- SrRuSbO6 in P312, 99Ru Mössbauer spectrum: r2SCAN isomer shift against Ru metal (Ru) 0.06 mm/s, quadrupole coupling (Ru) 0.14 mm/s, field gradient Vzz (Ru) 1.79 ×10²¹ V/m², field gradient's asymmetry (Ru) 0.22
- Sc₆RuGa₂ in P-62m, Ru-99 Mossbauer data: r2SCAN isomer shift against Ru metal (Ru) 0.32 mm/s, quadrupole coupling (Ru) 0.72 mm/s, field gradient Vzz (Ru) 9.24 ×10²¹ V/m², field gradient's asymmetry (Ru) 0.00
- RuCuZn2 in Fm-3m, 99Ru Mössbauer spectrum: r2SCAN isomer shift against Ru metal (Ru) -0.65 mm/s, quadrupole coupling (Ru) 0.00 mm/s
- LaYRuCu in F-43m, Ru-99 Mossbauer data: r2SCAN isomer shift against Ru metal (Ru) 0.13 mm/s, quadrupole coupling (Ru) 0.00 mm/s
- CaFeRuB2 in I-4m2, 99Ru Mössbauer spectrum: r2SCAN isomer shift against Ru metal (Ru) 0.05 mm/s, quadrupole coupling (Ru) 0.84 mm/s, field gradient Vzz (Ru) 10.8 ×10²¹ V/m², field gradient's asymmetry (Ru) 0.00
- Y4RuPt in C2/c, 99Ru Mössbauer spectrum: r2SCAN isomer shift against Ru metal (Ru) 0.18 mm/s, quadrupole coupling (Ru) -0.98 mm/s, field gradient Vzz (Ru) -12.7 ×10²¹ V/m², field gradient's asymmetry (Ru) 0.39
- CaCoRuC₂ in I-4m2, Ru-99 Mossbauer data: r2SCAN isomer shift against Ru metal (Ru) -0.06 mm/s, quadrupole coupling (Ru) 0.80 mm/s, field gradient Vzz (Ru) 10.4 ×10²¹ V/m², field gradient's asymmetry (Ru) 0.00
- Hf₃FeRu₂ in P4/mmm, Ru-99 Mossbauer data: r2SCAN isomer shift against Ru metal (Ru) -0.07 mm/s, quadrupole coupling (Ru) 0.03 mm/s